Computed values

ωB97M-V//ωB97X-D3(BJ) run on the gas-phase dissociative electron attachment e⁻ + CHF2I → CHF2⁻ + I (remark: not checked against measurements) finished: reaction threshold energy from thermochemistry at 0 K = 1.43 eV
B2GP-PLYP-D3(BJ)//ωB97X-D3(BJ) run on gas-phase DI process e⁻ + (CH₂SiH₃)₂ → 2e⁻ + SiH₃CH₂CH₂⁺ + SiH₃, parent molecule: 1,4-disilabutane (remark: not checked against measurements) finished: reaction threshold energy from thermochemistry at 0 K = 10.43 eV
r2SCAN-D4//ωB97X-D3(BJ) run on the gas-phase dissociative ionization e⁻ + TaClBr3 → TaBr3 + Cl⁺ + 2 e⁻ (remark: not checked against measurements; a ground state's spin is unsure) finished: reaction threshold energy from thermochemistry at 0 K = 17.59 eV
PBE0-D3(BJ)//ωB97X-D3(BJ) run on gas-phase electron-impact dissociative ionization SnCl₃(OAc) + e⁻ → Cl⁺ + SnCl₂(OAc) + 2e⁻ (remark: not checked against measurements) finished: reaction threshold energy from thermochemistry at 0 K = 16.41 eV
ωB97M-V//ωB97X-D3(BJ) run on dipolar dissociation (DD) channel e⁻ + NiOCl → Cl⁻ + [NiO]⁺ + e⁻ (gas phase) (remark: not checked against measurements) finished: reaction threshold energy from thermochemistry at 0 K = 9.08 eV
CCSD(T)//ωB97X-D3(BJ) run on gas-phase dissociative electron attachment e⁻ + SiMe2(OMe) → SiMe(OMe)⁻ + CH3 (remark: not checked against measurements) finished: reaction threshold energy from thermochemistry at 0 K = 2.05 eV
PBE0-D3(BJ)//ωB97X-D3(BJ) run on IrOF₃ + F⁻ channel of DEA to gaseous IrOF₄ (remark: not checked against measurements) finished: reaction threshold energy from thermochemistry at 0 K = -0.61 eV
r2SCAN-D4//ωB97X-D3(BJ) run on the gas-phase dissociative ionization e⁻ + Cu(OH)(dmap) → Cu(OH) + dmap⁺ (rearranged) + 2 e⁻, dmap: 1-dimethylamino-2-propoxo (remark: not checked against measurements) finished: reaction threshold energy from thermochemistry at 0 K = 8.53 eV